ZnPdC$_2$N$_2$ (#63) by PBEsol => net magnetization 0.00 μ_B/atom
Pd$_3$LaO (#129) by r2SCAN (remark: the magnetic order is undecided) => net magnetization 0.07 μ_B/atom
TlPdCl3 (Pm-3m) by r2SCAN+rVV10 => net magnetization 0.00 μ_B/atom
PtF2 (Immm) by r2SCAN+rVV10 (remark: the magnetic order is undecided) => net magnetization 0.00 μ_B/atom
CoBiO$_3$ (#57) by r2SCAN+U => net magnetization 0.00 μ_B/atom
Rh$_2$Ni$_6$Mo (#71) by PBE => net magnetization 0.00 μ_B/atom
Ni$_3$S$_2$ (#7) by r2SCAN => net magnetization 0.00 μ_B/atom
TaCr$_2$O$_6$ (#136) by r2SCAN => net magnetization 0.56 μ_B/atom
V$_2$SiO$_4$ (#227) by r2SCAN => net magnetization 0.00 μ_B/atom
Mn$_2$PrAs$_3$O$_{12}$ (#3) by r2SCAN (remark: 4f moments left out) => net magnetization 0.00 μ_B/atom
K2CoZrO4 (I-4) by r2SCAN+U => net magnetization 0.00 μ_B/atom
NaY(CO3)2 (P63/m) by r2SCAN => net magnetization 0.00 μ_B/atom
Mo$_5$K$_2$O$_{15}$ (#11) by r2SCAN+rVV10 => net magnetization 0.00 μ_B/atom
WC-type VN by r2SCAN => net magnetization 0.00 μ_B/atom
EuAc2O4Cl (P4/mmm) by r2SCAN+rVV10 => net magnetization 0.00 μ_B/atom
PbLiCl$_3$ (#62) by r2SCAN+rVV10 => net magnetization 0.00 μ_B/atom
PtRbCsC$_2$ (#164) by r2SCAN+rVV10 => net magnetization 0.00 μ_B/atom
KNaV2N4 (P21/m) by r2SCAN+rVV10 => net magnetization 0.00 μ_B/atom
AlY$_3$O$_6$ (#148) by r2SCANh => net magnetization 0.00 μ_B/atom
Ge$_3$B$_4$O$_8$Te$_4$ (#1) by PBE => net magnetization 0.00 μ_B/atom
CuCo2S4 (Fd-3m) by r2SCAN => net magnetization 0.00 μ_B/atom
HfScCuS$_4$ (#156) by r2SCAN+rVV10 => net magnetization 0.00 μ_B/atom
PuHg$_2$F$_8$ (#5) by r2SCAN (remark: the magnetic order is undecided) => net magnetization 0.36 μ_B/atom
ordered W$_{0.6}$Mo$_{0.4}$Cl$_3$ (#148) by r2SCAN+U+rVV10 => net magnetization 0.00 μ_B/atom
BeFe$_2$Si$_2$ (#123) by r2SCAN+rVV10 => net magnetization 0.00 μ_B/atom
Tc$_2$HfSc (#225) by r2SCAN => net magnetization 0.00 μ_B/atom
BiBe$_3$Ni$_5$Te (#129) by r2SCAN+rVV10 => net magnetization 0.00 μ_B/atom
MoNa$_2$O$_4$ (#7) by r2SCAN => net magnetization 0.00 μ_B/atom
LiCl·H$_2$O (#25) by r2SCAN+rVV10 => net magnetization 0.00 μ_B/atom
Au$_3$MnB (#59) by r2SCAN (remark: the magnetic order is undecided) => net magnetization 0.54 μ_B/atom
FeP$_2$O$_6$ (#98) by r2SCAN+U => net magnetization 0.00 μ_B/atom
Pt$_3$Gd (#194) by r2SCAN => net magnetization 0.00 μ_B/atom